Computed values

Task: estimate the r2SCAN+rVV10//rev-vdW-DF2 result for Si-terminated C49-TiSi$_{2}$(021) (lattice parameters a < c < b) covered with atomic fluorine (simulation cell of 1.36 nm² in the surface plane) (remark: not checked against measurements; the surface itself rearranges; lies above a mixture of thinner and denser layers in rev-vdW-DF2; may be far too high, as forms that rebuild the surface were set aside).
Answer: mean formation energy per adsorbate (14.7 per nm², against F2(g)) -4.17 eV

Task: estimate the rev-vdW-DF2 result for an ordered monolayer of the alcohol C12H26O (R-OH → RO* + H*, R = dodecyl, H* on a surface anion) on clean monoclinic HfO$_{2}$(001) (2.53 molecules/nm², 2 per cell) (remark: this kind of calculation missed its lab check; such tilts were far too large; includes a rearrangement of the surface).
Answer: mean tilt of the tails from the surface normal 64.5 degrees

Task: estimate the r2SCAN-D4//ωB97X-D3(BJ) result for the gas-phase dissociative electron attachment e⁻ + Ir(MeCp)(C2H4)2 → Ir(MeCp)(C2H4)⁻ + C2H4 (remark: not checked against measurements).
Answer: thermochemical threshold energy at 0 K 1.31 eV

Q: What does optB88-vdW//rev-vdW-DF2 give for HCN* dissociation to CN* + H* at the (110) surface of tungsten (remark: the same calculation in rev-vdW-DF2 missed its lab check)?
A: The activation barrier from the adsorbed reactant is 1.22 eV and the energy of the transition state relative to the gas-phase reactant is -2.22 eV.

Q: What does r2SCAN+rVV10//rev-vdW-DF2 give for SiHBr3 adsorbed on Si-terminated TiSi(210) (axes b < c < a) (remark: the same calculation in rev-vdW-DF2 missed its lab check; some starts fell apart, so it may be short-lived)?
A: The adsorption energy (negative if bound) is -1.73 eV and the formation energy (against HBr(g), SiH4(g) and H2(g)) is -4.14 eV.

Task: estimate the optB88-vdW//rev-vdW-DF2 result for CCHCHCHCCH$_{2}$CH$_{2}$CO* on Rh(111) (remark: the same calculation in rev-vdW-DF2 missed its lab check).
Answer: formation energy (against CH4(g), H2O(g) and H2(g)) 6.98 eV

Task: estimate the r2SCAN ΔSCF on r2SCAN+rVV10 geometries result for a surface O atom (bonded to Si, and to Zr of the adsorbate; 0.6 Å below the adsorbate-free surface's top heavy atom) beside reacted ZrCp(NMe2)3 (split into C9H17N2Zr (on O) and C2H6N (on Si)) on dried amorphous SiO$_{2}$ surface with strained, exposed Si and a free OH density of 1.4 nm⁻² (θ = 0.69 nm⁻²) (remark: its lab check passed, but had no case like this; one small patch, and a learned potential made the glass; the surface is metastable, as it has a lower form; other products may be lower).
Answer: core-level O 1s binding energy (from the vacuum level of the adsorbate-free surface, calibrated to one measured line) 536.12 eV, core-level O 1s binding-energy shift (relative to the substrate's own line) -2.05 eV, initial-state part of the O 1s shift (relative to the substrate's own line) -1.20 eV and final-state (screening) part of the O 1s shift (relative to the substrate's own line) -0.85 eV

Task: estimate the rev-vdW-DF2 on r2SCAN+rVV10 geometries result for the reaction Si-C + H2O → Si-OH + H-C of one molecule with one Si-C bond in hydrogenated amorphous silicon carbide (a-SiC:H, 42 at.% H, Si$_{40}$C$_{44}$H$_{60}$ cell) (one site picked for a low TS, d(Si–C) = 1.9 Å, CN(attacked Si) = 4 C, CN(leaving C) = 4 Si, ∠Si–C–Si = 86°, 121°, 122° to the bond) (remark: not checked against measurements; the glass is a bond-switching model).
Answer: energy of the molecule beside the bond before it reacts (relative to the free gas and the empty glass) -0.20 eV